Calculated properties

Formula & Case & Method & Hole mass (harmonic mean over directions) [m_e] \\
\hline
α-GeS & 2D slab, 1 layer & rev-vdW-DF2 & 0.327 \\